{"formula": "TaNi₅", "sg": "F4̄3m, cubic", "case": "Fe_Ni center (16-fold site), 1 in 20", "xc": "PBEsol+SOC", "density of states N(E) averaged over approximately E_F ± 0.4 eV [states/eV per atom]": 0.947, "net magnetic moment of the simulation cell (spin only) [μ_B]": 3.593, "maximum site-projected spin moment [μ_B]": 2.575, "highest atom-resolved orbital moment m_L in absolute value [μ_B]": 0.095}
{"formula": "CaZnO₂", "sg": "Pnma, orthorhombic", "case": "Lu_Ca center, 1 in 8", "xc": "DFT-HSE06", "computed maximum gap around the Fermi energy [eV]": 3.295, "computed ε(lowest unoccupied) − ε(highest occupied) [eV]": 0.000}
{"formula": "Sc₃SiC", "sg": "Pm3̄m, cubic", "case": "In_Si center, 12.5% In", "xc": "HSE12", "density of states N(E) averaged over approximately E_F ± 0.4 eV [states/eV per atom]": 0.309}
{"formula": "Fe₇InN₂", "sg": "Fm3̄m, cubic", "xc": "SevenNet-l3i5 (machine-learned potential)", "longitudinal wave velocity of the polycrystalline aggregate [km s⁻¹]": 6.465, "aggregate shear-wave velocity V_S [km s⁻¹]": 2.712, "Debye temperature from elastic constants [K]": 410.6}
{"formula": "Cs₂PoAt₆", "sg": "Fm3̄m, cubic", "case": "(111)-oriented surface, 13.8 Å film", "xc": "HISS", "computed VBM–CBM gap [eV]": 2.1}
{"formula": "YSc₃Pt₄Ag₄", "sg": "Cm, monoclinic", "xc": "PET-MAD-S 1.6 (machine-learned potential)", "formation energy per atom [eV per atom]": -0.8}
{"formula": "ordered Ga₀.₅Al₀.₅As₀.₅Sb₀.₅", "sg": "Pmm2, orthorhombic", "case": "(010)-oriented surface, 10.5 Å film", "xc": "DFT (LDA)", "computed VBM–CBM gap [eV]": 0.5}
{"formula": "hcp calcium", "case": "(0001)-oriented surface, 12.8 Å film", "observed": "Ca (Fm-3m): work function 2.87 eV (photoelectric)", "xc": "OFR2", "vacuum work function [eV]": 3.1}
{"formula": "Pt3Ni5", "sg": "R3m", "xc": "MACE-MPA-0 (machine-learned potential)", "compression modulus [GPa]": 221}
{"formula": "MnFe₅Ni₆", "sg": "P4/mmm, tetragonal", "xc": "SOGGA", "remark": "doubtful: it includes the strain energy of another functional's geometry", "formation energy per atom [eV per atom]": 0.0}
{"formula": "MgPbSnSe₃", "sg": "P3m1, trigonal", "case": "(112̄0)-oriented surface, 8.3 Å film", "xc": "DFT-HSE06", "average nearest-neighbor distance [Å]": 2.685, "extent of the slab's atomic coordinates along the surface normal [Å]": 6.872, "shortest interatomic distance d_min [Å]": 2.581}
{"formula": "LiMnF₄", "sg": "P2₁/c, monoclinic", "case": "(001)-oriented surface, 13.1 Å film", "xc": "PBEsol+DMFT", "maximum PM-phase persistent d-shell moment [μ_B]": 3.928, "instantaneous d-shell moment (maximum over sites) [μ_B]": 3.981}
{"formula": "Cs2Li2HfSe4", "sg": "C222", "case": "neutral Li-on-Hf antisite, 36-atom cell, from the pure elements", "xc": "SevenNet-0 (machine-learned potential)", "E_form [eV]": 3.2}
{"formula": "NiV₂Se₄", "case": "(010)-oriented slab, about 8 Å thick, with Te for the outermost Se", "xc": "DFT-r2SCAN", "remark": "doubtful", "maximum site-projected spin moment [μ_B]": 2.101}
{"formula": "Y2RhSi2", "sg": "C2/m", "xc": "DFT-HSE06", "remark": "doubtful: it includes the strain energy of another functional's geometry", "formation energy per atom [eV per atom]": -1.1}
{"formula": "GeTe₂ (germanium ditelluride)", "case": "(001)-oriented slab, about 12 Å thick, with S for the outermost Te", "xc": "DFT-r2SCAN", "CBM depth below vacuum [eV]": 4.7}
{"formula": "ordered V₃Te₀.₅Se₀.₅", "sg": "Pm3̄, cubic", "xc": "DFT-PBEsol", "compression modulus [GPa]": 195}
{"formula": "WPt3", "sg": "Pmmn", "case": "(100) surface, 9.1 Å film", "xc": "r2SCAN+SOC", "γ_surf [J/m2]": 2.1}
{"formula": "Ga4BAs5", "sg": "I-4", "xc": "rVV10", "computed maximum gap around the Fermi energy [eV]": 0.795, "computed ε(lowest unoccupied) − ε(highest occupied) [eV]": 0.795}
{"formula": "ordered IrAl₀.₅In₀.₅O₄", "sg": "P1̄, triclinic", "xc": "DFT (LDA)", "remark": "doubtful: it includes the strain energy of another functional's geometry", "alloy formation enthalpy from the P21/c parent compounds IrInO₄ and IrAlO₄ [meV/atom]": 31.14}
{"formula": "V2MoO6", "sg": "P42/mnm", "case": "(100) surface, 4.7 Å film", "xc": "DFT-r2SCAN", "VBM depth below vacuum [eV]": 5.5}
{"formula": "Si₅C", "sg": "Cmc2₁, orthorhombic", "case": "Ge_C center, 1 in 6", "xc": "vdW-DF-cx", "density of states N(E) averaged over approximately E_F ± 0.4 eV [states/eV per atom]": 0.067}
{"formula": "SrPd2InSi", "sg": "P4/nmm", "case": "neutral Sr vacancy, 30-atom cell", "xc": "DFT-r2SCAN", "average outward breathing displacement of the defect's nearest neighbours [Å]": -0.034, "maximum host-atom displacement Δr_max [Å]": 0.081}
{"formula": "YAuO", "sg": "P4/nmm, tetragonal", "case": "(100)-oriented surface, 3.8 Å film", "xc": "r2SCAN+rVV10", "VBM depth below vacuum [eV]": 5.9}
{"formula": "ordered CoSn₀.₅Ge₀.₅", "sg": "P2₁/c, monoclinic", "case": "(001)-oriented surface, 10.7 Å film", "xc": "PET-OMat-S (machine-learned potential)", "γ_surf [J/m2]": 1.7}
{"formula": "ordered In₀.₅Ga₀.₅Se₀.₅Te₀.₅", "sg": "P6₃mc, hexagonal", "case": "freestanding sheet, 3 layers", "xc": "DFT (LDA)", "remark": "doubtful", "VBM depth below vacuum [eV]": 5.8}
{"formula": "Hf₈C₃N₂", "sg": "C2/m, monoclinic", "case": "neutral v_C center (site 2 of 2), 26-atom cell, from the pure elements", "xc": "optB88-vdW", "remark": "doubtful: it includes the strain energy of another functional's geometry", "E_form [eV]": 3.5}
{"formula": "MgLa₃Al₂", "sg": "P3̄m1, trigonal", "case": "neutral v_La center (next to 4 Al and 4 Mg), 48-atom cell", "xc": "PBEsol+D3(BJ)", "density of states N(E) averaged over approximately E_F ± 0.4 eV [states/eV per atom]": 0.843}
{"formula": "FeCoHfSi2", "sg": "I-4m2", "case": "neutral Si-on-Co antisite, 25-atom cell", "xc": "DFT-PBEsol", "density of states N(E) averaged over approximately E_F ± 0.4 eV [states/eV per atom]": 0.560}
{"formula": "ordered MgZr₀.₅Ti₀.₅", "sg": "P4mm, tetragonal", "case": "(110)-oriented surface, 6.3 Å film", "xc": "WC", "remark": "doubtful: it includes the strain energy of another functional's geometry", "γ_surf [J/m2]": 1.4}
{"formula": "ScRh3B4", "sg": "P63/m", "case": "neutral B vacancy (8-fold site), 32-atom cell", "xc": "mBEEF", "density of states N(E) averaged over approximately E_F ± 0.4 eV [states/eV per atom]": 0.267}
{"formula": "Nb2V2C3", "sg": "R3m", "case": "Ta substituting for Nb (6-fold site), 1 in 8", "xc": "DFT-PBEsol", "energy of substitution [eV]": -0.1}